Relaxed structures from a DFT study of the reaction O-Sb(NMe2)2* + H → O-Sb(NMe2)* + HNMe2 (ligand's removal by a hydrogen atom; following O-H* + Sb(NMe2)3 → O-Sb(NMe2)2* + HNMe2; the grafted Sb is bonded to one O of the surface) on α-cristobalite SiO2(101) with 4.9 single silanols per nm²

They can include metastable forms and reference structures, such as a clean host or a free molecule. Learned potentials proposed many of the starting structures, and made any amorphous part.

A slab (C4H27N2O64SbSi32), relaxed in r2SCAN+rVV10 with the first 40 atoms held:
130
Lattice="12.8567 0 0 -2.0524 12.6918 0 0 0 25" pbc="T T F"
H 7.08 2.814 6
H 3.353 5.987 6
H -0.375 9.16 6
H 8.755 12.333 6
H 1.73 0.184 6.474
H 10.859 3.357 6.474
H 7.132 6.53 6.474
H 3.405 9.703 6.474
O 5.86 1.102 7.332
O 2.133 4.275 7.332
O 11.262 7.448 7.332
O 7.535 10.621 7.332
Si 6.589 2.542 7.355
Si 2.862 5.715 7.355
Si -0.866 8.888 7.355
Si 8.264 12.061 7.355
Si 2.254 0.294 7.843
O 9.266 0.518 7.774
Si 11.383 3.467 7.843
O 5.539 3.691 7.774
Si 7.656 6.64 7.843
O 1.812 6.864 7.774
Si 3.929 9.813 7.843
O 10.942 10.037 7.774
O 0 2.816 7.898
O 9.129 5.989 7.898
O 5.402 9.162 7.898
O 1.675 12.335 7.898
Si 5.232 0.017 8.345
O 2.383 1.84 8.29
Si 1.505 3.19 8.345
O 11.512 5.013 8.29
Si 10.634 6.363 8.345
O 7.785 8.186 8.29
Si 6.907 9.536 8.345
O 4.058 11.358 8.29
O 7.806 2.577 8.414
O 4.078 5.75 8.414
O 0.351 8.923 8.414
O 9.48 12.096 8.414
Si 10.777 11.238 8.85
Si 9.108 1.72 8.854
O 10.407 2.678 8.864
Si 5.375 4.89 8.861
O 6.68 5.844 8.865
Si 1.65 8.067 8.855
O 2.956 9.018 8.864
O -0.775 12.191 8.865
O 5.236 0.659 9.83
O 1.519 3.855 9.806
O 10.661 6.998 9.826
O 6.951 10.161 9.827
O 10.55 10.661 10.341
O 8.942 1.15 10.358
O 5.177 4.333 10.369
O 1.45 7.518 10.364
O 0.105 2.153 11.221
Si 0.863 3.587 11.247
O 9.191 5.327 11.228
O 5.495 8.473 11.228
O 1.755 11.659 11.209
Si 4.587 0.39 11.286
Si 9.981 6.742 11.26
Si 6.272 9.896 11.258
O -0.18 4.775 11.589
O 8.962 7.948 11.593
O 5.247 11.099 11.572
O 3.573 1.582 11.679
Si 9.405 1.357 11.898
Si 5.633 4.511 11.916
Si 1.91 7.712 11.905
Si 11.052 10.856 11.866
O 7.118 3.925 12.15
O 3.387 7.111 12.141
O -0.336 10.224 12.056
O 10.885 0.781 12.172
O 9.489 2.922 12.29
O 2.039 3.638 12.342
O 5.739 6.074 12.325
O 2.016 9.264 12.341
O -1.678 12.416 12.258
O 5.776 0.379 12.387
Si 12.445 1.13 12.378
Si 8.664 4.303 12.377
O 11.131 6.756 12.399
Si 4.935 7.47 12.38
O 7.419 9.922 12.4
Si 1.193 10.661 12.363
Si -0.4 5.891 12.741
Si 8.745 9.064 12.747
Si 5.051 12.213 12.731
O 8.355 0.543 12.82
Si 3.304 2.729 12.802
O 0.864 6.895 12.837
O 10.012 10.067 12.831
O 4.609 3.7 12.869
O -0.127 1.825 13.826
O 8.895 5.016 13.83
O 5.148 8.208 13.826
O 1.377 11.445 13.751
H 0.816 1.89 14.07
O 2.813 2.118 14.205
H 9.802 4.971 14.162
O -0.738 5.159 14.159
H 8.714 7.409 14.25
H 6.049 8.173 14.176
O 8.43 8.327 14.166
H 4.95 10.506 14.16
O 4.836 11.465 14.161
H -0.387 4.269 14.285
H 5.701 0.861 14.838
H 3.25 1.386 14.784
H -1.759 10.995 15.074
H -0.769 12.458 15.108
Sb 1.857 11.121 15.634
C -1.129 11.626 15.714
C 5.277 1.092 15.812
N 3.93 0.511 15.926
H 5.199 2.18 15.895
N -0.018 10.877 16.265
H -1.006 9.005 16.351
H -1.766 12.03 16.512
H 5.965 0.738 16.59
C -0.408 9.679 16.98
C 3.321 0.941 17.189
H 3.195 2.028 17.164
H 2.344 0.481 17.321
H 0.471 9.13 17.324
H -1.01 9.931 17.863
H 3.943 0.696 18.061

A slab (C2H21NO64SbSi32, net moment 1 μB), relaxed in r2SCAN+rVV10 with the first 40 atoms held:
121
Lattice="12.8567 0 0 -2.0524 12.6918 0 0 0 25" pbc="T T F"
H 7.08 2.814 6
H 3.353 5.987 6
H -0.375 9.16 6
H 8.755 12.333 6
H 1.73 0.184 6.474
H 10.859 3.357 6.474
H 7.132 6.53 6.474
H 3.405 9.703 6.474
O 5.86 1.102 7.332
O 2.133 4.275 7.332
O 11.262 7.448 7.332
O 7.535 10.621 7.332
Si 6.589 2.542 7.355
Si 2.862 5.715 7.355
Si -0.866 8.888 7.355
Si 8.264 12.061 7.355
Si 2.254 0.294 7.843
O 9.266 0.518 7.774
Si 11.383 3.467 7.843
O 5.539 3.691 7.774
Si 7.656 6.64 7.843
O 1.812 6.864 7.774
Si 3.929 9.813 7.843
O 10.942 10.037 7.774
O 0 2.816 7.898
O 9.129 5.989 7.898
O 5.402 9.162 7.898
O 1.675 12.335 7.898
Si 5.232 0.017 8.345
O 2.383 1.84 8.29
Si 1.505 3.19 8.345
O 11.512 5.013 8.29
Si 10.634 6.363 8.345
O 7.785 8.186 8.29
Si 6.907 9.536 8.345
O 4.058 11.358 8.29
O 7.806 2.577 8.414
O 4.078 5.75 8.414
O 0.351 8.923 8.414
O 9.48 12.096 8.414
Si 10.776 11.238 8.849
Si 9.107 1.72 8.852
O 10.408 2.677 8.863
Si 5.377 4.892 8.855
O 6.68 5.847 8.864
Si 1.65 8.066 8.857
O 2.954 9.019 8.863
O -0.775 12.19 8.865
O 5.257 0.63 9.837
O 1.531 3.83 9.824
O 10.663 7.006 9.822
O 6.925 10.172 9.826
O 10.538 10.668 10.34
O 8.93 1.155 10.353
O 5.185 4.329 10.359
O 1.458 7.506 10.362
O 0.09 2.148 11.236
O 9.18 5.347 11.214
O 5.445 8.523 11.239
Si 4.592 0.397 11.287
Si 0.862 3.573 11.263
Si 9.975 6.757 11.253
Si 6.246 9.933 11.265
O 1.717 11.695 11.28
O 3.594 1.632 11.595
O -0.168 4.774 11.594
O 8.96 7.965 11.583
O 5.245 11.152 11.602
Si 9.395 1.378 11.89
Si 5.648 4.542 11.898
Si 1.909 7.716 11.905
Si 11.037 10.855 11.867
O -0.356 10.212 12.045
O 7.123 3.939 12.148
O 10.866 0.77 12.152
O 3.382 7.109 12.162
O 9.509 2.947 12.262
O 5.757 6.109 12.276
O 2.015 9.275 12.307
O -1.683 12.414 12.27
O 5.747 0.409 12.42
Si 12.42 1.117 12.38
O 2.017 3.6 12.395
Si 8.67 4.319 12.367
O 11.127 6.758 12.391
Si 4.929 7.49 12.385
O 7.402 9.932 12.397
Si 1.164 10.65 12.398
Si 3.343 2.74 12.748
Si -0.403 5.898 12.736
Si 8.726 9.074 12.742
O 8.332 0.61 12.826
O 4.6 3.755 12.847
O 0.856 6.906 12.835
O 9.989 10.08 12.83
Si 5.04 12.266 12.767
O -0.19 1.809 13.837
O 8.903 5.031 13.819
O 5.156 8.188 13.843
O 1.309 11.35 13.844
H 0.722 1.776 14.16
O 2.996 1.997 14.157
H 9.804 4.974 14.165
O -0.741 5.17 14.157
H 8.703 7.412 14.244
H 6.062 8.166 14.18
O 8.41 8.327 14.156
H 4.944 10.588 14.241
O 4.861 11.548 14.209
H 3.352 1.109 14.281
H -0.4 4.278 14.287
H -1.148 8.59 14.591
H -0.973 10.315 14.928
C -0.802 9.319 15.335
H 0.575 7.023 15.607
N 0.599 9.121 15.632
Sb 1.988 10.568 15.573
H -1.423 9.203 16.235
C 0.899 7.848 16.252
H 1.975 7.743 16.411
H 0.392 7.735 17.22

A slab (C2H21NO64SbSi32, net moment 1 μB), relaxed in r2SCAN+rVV10 with the first 40 atoms held:
121
Lattice="12.8567 0 0 -2.0524 12.6918 0 0 0 25" pbc="T T F"
H 7.08 2.814 6
H 3.353 5.987 6
H -0.375 9.16 6
H 8.755 12.333 6
H 1.73 0.184 6.474
H 10.859 3.357 6.474
H 7.132 6.53 6.474
H 3.405 9.703 6.474
O 5.86 1.102 7.332
O 2.133 4.275 7.332
O 11.262 7.448 7.332
O 7.535 10.621 7.332
Si 6.589 2.542 7.355
Si 2.862 5.715 7.355
Si -0.866 8.888 7.355
Si 8.264 12.061 7.355
Si 2.254 0.294 7.843
O 9.266 0.518 7.774
Si 11.383 3.467 7.843
O 5.539 3.691 7.774
Si 7.656 6.64 7.843
O 1.812 6.864 7.774
Si 3.929 9.813 7.843
O 10.942 10.037 7.774
O 0 2.816 7.898
O 9.129 5.989 7.898
O 5.402 9.162 7.898
O 1.675 12.335 7.898
Si 5.232 0.017 8.345
O 2.383 1.84 8.29
Si 1.505 3.19 8.345
O 11.512 5.013 8.29
Si 10.634 6.363 8.345
O 7.785 8.186 8.29
Si 6.907 9.536 8.345
O 4.058 11.358 8.29
O 7.806 2.577 8.414
O 4.078 5.75 8.414
O 0.351 8.923 8.414
O 9.48 12.096 8.414
Si 9.103 1.72 8.849
Si 5.379 4.894 8.848
Si 1.651 8.065 8.849
Si 10.775 11.238 8.849
O 10.41 2.67 8.865
O 6.682 5.848 8.862
O 2.953 9.021 8.865
O -0.775 12.188 8.868
O 5.22 0.634 9.846
O 1.544 3.8 9.836
O 10.696 6.987 9.833
O 6.956 10.186 9.817
O 8.877 1.163 10.346
O 5.195 4.321 10.342
O 1.469 7.477 10.344
O 10.531 10.658 10.337
O 9.304 5.237 11.203
O 5.538 8.473 11.194
Si 4.639 0.383 11.338
O 0.181 2.097 11.315
Si 0.947 3.525 11.305
Si 10.052 6.67 11.271
Si 6.312 9.894 11.261
O 1.791 11.662 11.319
O -0.111 4.708 11.644
O 9.004 7.84 11.635
O 5.286 11.074 11.636
O 3.638 1.572 11.777
O 10.91 0.657 11.947
Si 9.436 1.3 11.857
Si 5.725 4.522 11.858
Si 1.995 7.672 11.862
Si 11.067 10.787 11.855
O 7.194 3.872 12.036
O -0.314 10.143 11.964
O 3.47 7.056 12.068
O 5.879 6.086 12.242
O 9.578 2.852 12.315
Si 8.73 4.227 12.338
Si 5.012 7.444 12.333
O 2.086 9.226 12.272
O -1.662 12.329 12.326
O 5.848 0.369 12.409
Si 12.425 1.028 12.371
O 2.111 3.587 12.411
O 11.203 6.662 12.415
O 7.487 9.875 12.371
Si 1.199 10.577 12.362
O 8.431 0.514 12.84
O 4.694 3.786 12.837
Si -0.292 5.862 12.757
O 0.967 6.868 12.829
Si 8.779 8.988 12.755
O 10.07 9.962 12.832
Si 5.11 12.202 12.791
Si 3.441 2.761 12.873
O 8.881 4.962 13.794
O 5.176 8.149 13.796
O 12.545 1.598 13.888
O 1.271 11.187 13.85
H 12.389 2.536 14.031
O -0.518 5.158 14.219
H 6.074 8.18 14.152
O 8.429 8.277 14.179
H 4.775 10.558 14.249
O 4.961 11.503 14.244
H 9.717 4.825 14.25
H 8.666 7.345 14.254
O 3.279 2.299 14.387
H 3.063 1.41 14.775
H 0.22 5.201 14.832
Sb -0.01 11.219 15.347
H 2.851 12.284 15.589
N 2.946 0.228 16.035
C 4.371 0.141 16.364
H 4.786 1.153 16.402
H 1.136 1.017 16.754
C 2.19 0.972 17.037
H 2.57 1.998 17.078
H 2.489 12.349 17.334
H 2.274 0.54 18.043

A slab (C2H21NO64SbSi32, net moment 1 μB), relaxed in r2SCAN+rVV10 with the first 40 atoms held:
121
Lattice="12.8567 0 0 -2.0524 12.6918 0 0 0 25" pbc="T T F"
H 7.08 2.814 6
H 3.353 5.987 6
H -0.375 9.16 6
H 8.755 12.333 6
H 1.73 0.184 6.474
H 10.859 3.357 6.474
H 7.132 6.53 6.474
H 3.405 9.703 6.474
O 5.86 1.102 7.332
O 2.133 4.275 7.332
O 11.262 7.448 7.332
O 7.535 10.621 7.332
Si 6.589 2.542 7.355
Si 2.862 5.715 7.355
Si -0.866 8.888 7.355
Si 8.264 12.061 7.355
Si 2.254 0.294 7.843
O 9.266 0.518 7.774
Si 11.383 3.467 7.843
O 5.539 3.691 7.774
Si 7.656 6.64 7.843
O 1.812 6.864 7.774
Si 3.929 9.813 7.843
O 10.942 10.037 7.774
O 0 2.816 7.898
O 9.129 5.989 7.898
O 5.402 9.162 7.898
O 1.675 12.335 7.898
Si 5.232 0.017 8.345
O 2.383 1.84 8.29
Si 1.505 3.19 8.345
O 11.512 5.013 8.29
Si 10.634 6.363 8.345
O 7.785 8.186 8.29
Si 6.907 9.536 8.345
O 4.058 11.358 8.29
O 7.806 2.577 8.414
O 4.078 5.75 8.414
O 0.351 8.923 8.414
O 9.48 12.096 8.414
Si 9.104 1.72 8.849
Si 5.381 4.895 8.846
O 10.409 2.672 8.864
O 6.681 5.851 8.863
Si 1.649 8.065 8.854
O 2.953 9.018 8.864
Si 10.776 11.237 8.85
O -0.775 12.19 8.867
O 5.239 0.627 9.842
O 1.543 3.801 9.84
O 10.686 7.016 9.816
O 6.924 10.177 9.826
O 8.895 1.157 10.346
O 5.213 4.315 10.343
O 10.543 10.653 10.338
O 1.446 7.492 10.351
O 9.279 5.295 11.193
O 5.47 8.527 11.25
Si 4.619 0.383 11.313
O 0.12 2.115 11.269
Si 0.905 3.53 11.294
Si 10.028 6.729 11.251
Si 6.273 9.932 11.28
O 1.769 11.665 11.314
O -0.123 4.729 11.64
O 8.976 7.9 11.599
O 5.278 11.146 11.646
O 3.617 1.603 11.67
Si 9.427 1.342 11.863
Si 5.729 4.551 11.858
Si 1.949 7.675 11.88
Si 11.065 10.804 11.861
O 10.889 0.685 12.022
O -0.321 10.165 12.006
O 7.197 3.927 12.098
O 3.42 7.044 12.07
O 5.839 6.117 12.225
O 9.58 2.903 12.263
Si 8.747 4.281 12.345
O 2.058 9.23 12.3
O -1.655 12.36 12.284
O 5.797 0.408 12.418
Si 12.421 1.051 12.361
O 2.06 3.542 12.429
O 11.188 6.746 12.379
Si 4.95 7.461 12.358
O 7.45 9.903 12.389
Si 1.192 10.597 12.395
Si 8.756 9.025 12.743
O 8.394 0.595 12.847
Si 3.432 2.765 12.783
O 4.685 3.784 12.822
Si -0.355 5.879 12.755
O 0.921 6.866 12.837
O 10.036 10.012 12.828
Si 5.086 12.274 12.8
O -0.266 1.716 13.839
O 8.959 5.001 13.797
O 5.066 8.099 13.847
O 1.337 11.217 13.87
H 9.861 4.961 14.147
O -0.721 5.193 14.189
H 8.661 7.354 14.222
H 5.951 8.274 14.186
O 8.456 8.295 14.168
O 3.265 2.136 14.278
O 4.977 11.625 14.277
H 0.342 1.245 14.427
H -0.308 4.344 14.384
H 4.328 10.928 14.406
H -1.112 8.431 14.505
H 4.063 2.131 14.81
H 0.572 8.904 14.786
C -0.426 8.895 15.225
Sb 0.233 11.907 15.366
N -0.862 10.234 15.544
H 9.938 9.821 15.627
H -0.398 8.263 16.123
C 10.72 10.298 16.226
H 10.424 11.338 16.394
H 10.757 9.792 17.2

A slab (C2H21NO64SbSi32, net moment 1 μB), relaxed in r2SCAN+rVV10 with the first 40 atoms held:
121
Lattice="12.8567 0 0 -2.0524 12.6918 0 0 0 27.5" pbc="T T F"
H 7.08 2.814 6
H 3.353 5.987 6
H -0.375 9.16 6
H 8.755 12.333 6
H 1.73 0.184 6.474
H 10.859 3.357 6.474
H 7.132 6.53 6.474
H 3.405 9.703 6.474
O 5.86 1.102 7.332
O 2.133 4.275 7.332
O 11.262 7.448 7.332
O 7.535 10.621 7.332
Si 6.589 2.542 7.355
Si 2.862 5.715 7.355
Si -0.866 8.888 7.355
Si 8.264 12.061 7.355
Si 2.254 0.294 7.843
O 9.266 0.518 7.774
Si 11.383 3.467 7.843
O 5.539 3.691 7.774
Si 7.656 6.64 7.843
O 1.812 6.864 7.774
Si 3.929 9.813 7.843
O 10.942 10.037 7.774
O 0 2.816 7.898
O 9.129 5.989 7.898
O 5.402 9.162 7.898
O 1.675 12.335 7.898
Si 5.232 0.017 8.345
O 2.383 1.84 8.29
Si 1.505 3.19 8.345
O 11.512 5.013 8.29
Si 10.634 6.363 8.345
O 7.785 8.186 8.29
Si 6.907 9.536 8.345
O 4.058 11.358 8.29
O 7.806 2.577 8.414
O 4.078 5.75 8.414
O 0.351 8.923 8.414
O 9.48 12.096 8.414
Si 10.776 11.238 8.849
Si 9.107 1.72 8.852
O 10.408 2.677 8.863
Si 5.377 4.892 8.855
O 6.68 5.847 8.864
Si 1.65 8.066 8.857
O 2.954 9.019 8.863
O -0.775 12.19 8.865
O 5.257 0.63 9.837
O 1.531 3.83 9.824
O 10.663 7.006 9.822
O 6.925 10.172 9.826
O 10.538 10.668 10.34
O 8.93 1.155 10.353
O 5.185 4.329 10.359
O 1.458 7.506 10.362
O 0.09 2.148 11.236
O 9.18 5.347 11.214
O 5.445 8.523 11.239
Si 4.592 0.397 11.287
Si 0.862 3.573 11.263
Si 9.975 6.757 11.253
Si 6.246 9.933 11.265
O 1.717 11.695 11.28
O 3.594 1.632 11.595
O -0.168 4.774 11.594
O 8.96 7.965 11.583
O 5.245 11.152 11.601
Si 9.395 1.378 11.89
Si 5.648 4.542 11.898
Si 1.909 7.717 11.906
Si 11.037 10.855 11.867
O -0.356 10.212 12.045
O 7.123 3.939 12.148
O 10.866 0.77 12.152
O 3.382 7.109 12.162
O 9.509 2.947 12.262
O 5.757 6.109 12.276
O 2.015 9.275 12.307
O -1.683 12.415 12.27
O 5.747 0.409 12.42
Si 12.42 1.117 12.38
O 2.017 3.6 12.395
Si 8.67 4.319 12.367
O 11.127 6.758 12.391
Si 4.929 7.49 12.385
O 7.402 9.932 12.397
Si 1.164 10.651 12.398
Si 3.344 2.74 12.748
Si -0.403 5.898 12.736
Si 8.726 9.074 12.742
O 8.332 0.61 12.826
O 4.6 3.755 12.847
O 0.856 6.906 12.835
O 9.989 10.08 12.83
Si 5.04 12.266 12.767
O -0.19 1.809 13.837
O 8.903 5.031 13.819
O 5.156 8.188 13.843
O 1.309 11.35 13.844
H 0.722 1.776 14.16
O 2.996 1.997 14.157
H 9.804 4.974 14.165
O -0.741 5.17 14.157
H 8.702 7.412 14.244
H 6.062 8.167 14.18
O 8.41 8.327 14.156
H 4.943 10.588 14.241
O 4.861 11.548 14.209
H 3.352 1.109 14.281
H -0.4 4.278 14.287
H -1.147 8.589 14.592
H -0.973 10.313 14.928
C -0.801 9.317 15.336
H 0.577 7.023 15.606
N 0.601 9.121 15.631
Sb 1.988 10.569 15.572
H -1.421 9.202 16.236
C 0.902 7.848 16.251
H 1.978 7.743 16.409
H 0.396 7.735 17.219

A slab (C2H21NO64SbSi32, net moment 1 μB), relaxed in r2SCAN+rVV10 with the first 40 atoms held:
121
Lattice="12.8567 0 0 -2.0524 12.6918 0 0 0 27.5" pbc="T T F"
H 7.08 2.814 6
H 3.353 5.987 6
H -0.375 9.16 6
H 8.755 12.333 6
H 1.73 0.184 6.474
H 10.859 3.357 6.474
H 7.132 6.53 6.474
H 3.405 9.703 6.474
O 5.86 1.102 7.332
O 2.133 4.275 7.332
O 11.262 7.448 7.332
O 7.535 10.621 7.332
Si 6.589 2.542 7.355
Si 2.862 5.715 7.355
Si -0.866 8.888 7.355
Si 8.264 12.061 7.355
Si 2.254 0.294 7.843
O 9.266 0.518 7.774
Si 11.383 3.467 7.843
O 5.539 3.691 7.774
Si 7.656 6.64 7.843
O 1.812 6.864 7.774
Si 3.929 9.813 7.843
O 10.942 10.037 7.774
O 0 2.816 7.898
O 9.129 5.989 7.898
O 5.402 9.162 7.898
O 1.675 12.335 7.898
Si 5.232 0.017 8.345
O 2.383 1.84 8.29
Si 1.505 3.19 8.345
O 11.512 5.013 8.29
Si 10.634 6.363 8.345
O 7.785 8.186 8.29
Si 6.907 9.536 8.345
O 4.058 11.358 8.29
O 7.806 2.577 8.414
O 4.078 5.75 8.414
O 0.351 8.923 8.414
O 9.48 12.096 8.414
Si 9.103 1.72 8.849
Si 5.379 4.894 8.848
Si 1.651 8.065 8.849
Si 10.775 11.238 8.849
O 10.41 2.67 8.865
O 6.682 5.848 8.862
O 2.953 9.021 8.865
O -0.775 12.188 8.868
O 5.22 0.634 9.846
O 1.543 3.8 9.836
O 10.696 6.987 9.833
O 6.956 10.186 9.817
O 8.877 1.163 10.346
O 5.194 4.321 10.342
O 1.469 7.477 10.344
O 10.531 10.658 10.337
O 9.304 5.237 11.202
O 5.537 8.473 11.193
Si 4.638 0.383 11.337
O 0.18 2.097 11.316
Si 0.947 3.525 11.305
Si 10.051 6.67 11.271
Si 6.312 9.894 11.261
O 1.79 11.662 11.317
O -0.111 4.708 11.644
O 9.003 7.84 11.634
O 5.286 11.074 11.636
O 3.637 1.572 11.776
O 10.909 0.657 11.948
Si 9.435 1.3 11.858
Si 5.725 4.522 11.858
Si 1.995 7.672 11.863
Si 11.067 10.787 11.855
O 7.194 3.873 12.036
O -0.314 10.144 11.964
O 3.47 7.057 12.068
O 5.879 6.087 12.242
O 9.578 2.852 12.315
Si 8.73 4.227 12.338
Si 5.012 7.444 12.333
O 2.086 9.227 12.271
O -1.662 12.329 12.326
O 5.847 0.368 12.409
Si 12.424 1.028 12.371
O 2.111 3.587 12.411
O 11.202 6.663 12.414
O 7.487 9.874 12.371
Si 1.199 10.577 12.361
O 8.43 0.514 12.839
O 4.694 3.786 12.837
Si -0.293 5.863 12.757
O 0.967 6.869 12.829
Si 8.779 8.987 12.755
O 10.069 9.961 12.832
Si 5.109 12.202 12.79
Si 3.44 2.761 12.873
O 8.881 4.963 13.794
O 5.176 8.15 13.795
O 1.272 11.189 13.849
O 12.545 1.598 13.888
H 12.391 2.536 14.032
O -0.519 5.159 14.219
H 6.074 8.179 14.152
O 8.428 8.275 14.178
H 4.776 10.557 14.249
O 4.961 11.502 14.243
H 9.717 4.826 14.25
H 8.666 7.344 14.253
O 3.277 2.299 14.387
H 3.065 1.41 14.777
H 0.218 5.203 14.833
Sb -0.006 11.22 15.349
H 2.857 12.283 15.585
N 2.953 0.228 16.035
C 4.378 0.141 16.362
H 4.794 1.152 16.399
H 1.144 1.018 16.759
C 2.198 0.972 17.039
H 2.579 1.997 17.081
H 2.497 12.349 17.332
H 2.284 0.538 18.045

A slab (C2H21NO64SbSi32, net moment 1 μB), relaxed in r2SCAN+rVV10 with the first 40 atoms held:
121
Lattice="12.8567 0 0 -2.0524 12.6918 0 0 0 27.5" pbc="T T F"
H 7.08 2.814 6
H 3.353 5.987 6
H -0.375 9.16 6
H 8.755 12.333 6
H 1.73 0.184 6.474
H 10.859 3.357 6.474
H 7.132 6.53 6.474
H 3.405 9.703 6.474
O 5.86 1.102 7.332
O 2.133 4.275 7.332
O 11.262 7.448 7.332
O 7.535 10.621 7.332
Si 6.589 2.542 7.355
Si 2.862 5.715 7.355
Si -0.866 8.888 7.355
Si 8.264 12.061 7.355
Si 2.254 0.294 7.843
O 9.266 0.518 7.774
Si 11.383 3.467 7.843
O 5.539 3.691 7.774
Si 7.656 6.64 7.843
O 1.812 6.864 7.774
Si 3.929 9.813 7.843
O 10.942 10.037 7.774
O 0 2.816 7.898
O 9.129 5.989 7.898
O 5.402 9.162 7.898
O 1.675 12.335 7.898
Si 5.232 0.017 8.345
O 2.383 1.84 8.29
Si 1.505 3.19 8.345
O 11.512 5.013 8.29
Si 10.634 6.363 8.345
O 7.785 8.186 8.29
Si 6.907 9.536 8.345
O 4.058 11.358 8.29
O 7.806 2.577 8.414
O 4.078 5.75 8.414
O 0.351 8.923 8.414
O 9.48 12.096 8.414
Si 9.105 1.72 8.85
Si 5.381 4.895 8.846
O 10.409 2.673 8.864
O 6.681 5.851 8.863
Si 1.649 8.066 8.854
O 2.953 9.018 8.864
Si 10.776 11.237 8.85
O -0.775 12.19 8.867
O 5.238 0.628 9.841
O 1.542 3.801 9.84
O 10.688 7.016 9.815
O 6.924 10.177 9.826
O 8.896 1.157 10.347
O 5.213 4.314 10.342
O 10.544 10.654 10.338
O 1.447 7.492 10.351
O 9.277 5.297 11.19
Si 10.027 6.729 11.25
O 5.466 8.53 11.25
Si 4.617 0.383 11.312
O 0.12 2.115 11.271
Si 0.904 3.531 11.294
Si 6.271 9.934 11.28
O 1.768 11.666 11.313
O -0.123 4.73 11.639
O 8.976 7.901 11.594
O 5.279 11.149 11.646
O 3.615 1.604 11.671
Si 9.426 1.345 11.864
Si 5.728 4.552 11.857
Si 1.948 7.677 11.881
Si 11.064 10.804 11.862
O 10.888 0.687 12.026
O -0.322 10.166 12.01
O 7.196 3.928 12.098
O 3.42 7.046 12.075
O 5.838 6.118 12.222
O 9.58 2.906 12.262
Si 8.746 4.284 12.344
O 2.057 9.231 12.301
O -1.658 12.36 12.286
O 5.796 0.409 12.417
Si 12.42 1.052 12.363
O 2.06 3.544 12.428
O 11.186 6.746 12.379
Si 4.95 7.463 12.359
O 7.449 9.902 12.388
Si 1.191 10.599 12.396
Si 8.755 9.024 12.74
O 8.391 0.6 12.848
Si 3.432 2.766 12.783
O 4.685 3.785 12.822
Si -0.356 5.88 12.754
O 0.918 6.868 12.837
O 10.035 10.01 12.828
Si 5.085 12.276 12.8
O -0.267 1.717 13.841
O 8.959 5.006 13.795
O 5.072 8.098 13.848
O 1.339 11.221 13.869
H 9.86 4.964 14.146
O -0.722 5.193 14.188
H 8.661 7.347 14.214
H 5.959 8.267 14.186
O 8.454 8.288 14.163
O 3.264 2.137 14.278
O 4.975 11.628 14.277
H 0.349 1.252 14.426
H -0.31 4.344 14.383
H 4.329 10.928 14.405
H -1.085 8.416 14.514
H 4.059 2.147 14.817
H 0.591 8.908 14.805
C -0.41 8.894 15.235
Sb 0.232 11.907 15.366
N -0.862 10.232 15.537
H 9.942 9.803 15.605
H -0.385 8.271 16.139
C 10.715 10.291 16.209
H 10.409 11.328 16.367
H 10.747 9.789 17.185
